Computed values

## In4Sb2S9 in P-3c1, temperature: 300, bands: hse06, doping: 19
Boltzmann transport at a constant relaxation time (r2SCAN's bands fitted to HSE06's, with spin-orbit coupling) results
CRTA Seebeck coefficient α at n_h = 10¹⁹ cm⁻³ and T = 300 K: 463 μV K⁻¹
conductivity mass of holes (p = 10¹⁹ cm⁻³, T = 300 K): 1.11 mₑ
hole Fermi-surface complexity factor (carrier density 10¹⁹ cm⁻³, T = 300 K): 6.0
(S²σ)_max for hole doping (CRTA, τ = 10 fs, T = 300 K): 21.8 μW/(cm K²)
maximum p-type power factor along the best axis at 300 K (τ = 10 fs): 43.3 μW/(cm K²)
peak σS² along the most favourable axis relative to σS² along the least favourable axis at equal p-type doping (300 K): 3.9